First-principles data

| formula | symmetry | method | result |
|---|---|---|---|
| SrZr3O4F6 | Fm-3m | r2SCAN | Sr RMS displacement per axis at 298 K 0.099 Å; Zr RMS displacement per axis at 298 K 0.055 Å; O RMS displacement per axis at 298 K 0.069 Å; F RMS displacement per axis at 298 K 0.093 Å |
| barium gadolinium copper telluride BaGdCuTe3 | No. 63 | r2SCAN+rVV10 | magnetization M 0.00 μ_B/atom |